AgCuIn2Bi2 (F222), (110) surface, 9.7 Å film by PET-MAD-S 1.6 (machine-learned potential) → γ_surf 0.35 J/m^2
Ag3Cu (P-6m2, No. 187), (11-20) face, 5.6 Å film by HSEsol (remark: doubtful: it includes the strain energy of another functional's geometry) → γ_surf 1.16 J/m^2
Sc6Ag5Sn (Immm, No. 71), (0 0 1) face, 7.2 Å film by r²SCAN+D3(BJ) → γ_surf 1.54 J/m^2
Ba2N2At (C2/c), (010) surface, 4.4 Å film by hybrid DFT (HSE06) (remark: doubtful: it includes the strain energy of another functional's geometry) → γ_surf 0.36 J/m^2
Ni3Sn2Sb2 (Cm), (010) surface, 8.1 Å film by MACE-MPA-0 (machine-learned potential) → γ_surf 0.82 J/m^2
thallium hexafluorogermanate (Tl2GeF6) (Fm-3m, No. 225), (1 1 0) face, 6.0 Å film by WC (remark: doubtful: it includes the strain energy of another functional's geometry) → γ_surf 0.13 J/m^2
Ti3FeN (Cmcm), (110) surface, 5.7 Å film by hybrid DFT (HSE06) (remark: doubtful: it includes the strain energy of another functional's geometry) → γ_surf 2.48 J/m^2
Pd2In (Pnma), (001) surface, 8.2 Å film by r²SCAN+rVV10 (remark: doubtful: it includes the strain energy of another functional's geometry) → γ_surf 1.62 J/m^2
Ti5Au2Al (I4/mmm, No. 139), (1 0 0) face, 6.0 Å film by EAM (force field) → γ_surf 1.17 J/m^2
Cd3SSeTe (Imm2), (100) surface, 6.5 Å film by DFT (r2SCAN) → γ_surf 0.36 J/m^2
Ni2AgCuAl6 (P3m1, No. 156), (11-20) face, 8.2 Å film by MACE-MPA-0 (machine-learned potential) → γ_surf 1.16 J/m^2
TiIr2 (Cmmm, No. 65), (0 1 0) face, 17.7 Å film by DFT (PBEsol) → γ_surf 3.23 J/m^2
IrRh2CoAl4 (R-3m, No. 166), (11-20) face, 10.4 Å film by DFT (PBEsol) → γ_surf 2.16 J/m^2
lithium zirconate (Li2ZrO3) (Cmmm, No. 65), (1 0 0) face, 10.5 Å film by SCAN (remark: doubtful: it includes the strain energy of another functional's geometry) → γ_surf 1.10 J/m^2
CsBi2F7 (Cmmm, No. 65), (1 0 0) face, 3.6 Å film by DFT (r2SCAN) → γ_surf 0.29 J/m^2
Pd5Ni4 (Immm, No. 71), (0 1 0) face, 8.0 Å film by MEAM (force field) → γ_surf 1.71 J/m^2
BaRh2Zn (R3m, No. 160), (11-20) face, 4.4 Å film by HISS+SOC (remark: doubtful: it includes the strain energy of another functional's geometry) → γ_surf 1.07 J/m^2
Ba4Sr3Ca2 (C2/m, No. 12), (0 1 0) face, 13.3 Å film by vdW-DF3-opt2 (remark: doubtful: it includes the strain energy of another functional's geometry) → γ_surf 0.40 J/m^2
Sc3Ru2PdIn3 (P-62m), (10-10) surface, 13.2 Å film by r²SCAN+SOC (remark: doubtful: it includes the strain energy of another functional's geometry) → γ_surf 1.43 J/m^2
Y4Sc3 (I4/mmm), (100) surface, 8.5 Å film by DFT (PBEsol) → γ_surf 1.17 J/m^2
wurtzite lithium bromide, (10-10) face, 7.2 Å film by PET-OMAD-S (machine-learned potential) → γ_surf 0.18 J/m^2
MgZrNi2Bi2 (I-42d, No. 122), (1 1 0) face, 8.7 Å film by vdW-DF3-opt2 (remark: doubtful: it includes the strain energy of another functional's geometry) → γ_surf 1.29 J/m^2
InGa2AlO6 (C2/c, No. 15), (0 1 0) face, 9.0 Å film by r²SCAN+rVV10 (remark: doubtful: it includes the strain energy of another functional's geometry) → γ_surf 1.54 J/m^2
ZrNbRuC (P-6m2, No. 187), (11-20) face, 6.2 Å film by DFT (r2SCAN) → γ_surf 2.22 J/m^2